Simulation summary

DFT (r2SCAN) run on ordered TaGe₀.₂₅Si₁.₇₅ (space group P3₂12, #153) finished: energy relative to competing phases = 23 meV/atom, DOS at EF = 0.33 per eV per atom
DFT (r2SCAN) run on perovskite O₃ScY finished: magnetic moment per atom = 0.00 μ_B/atom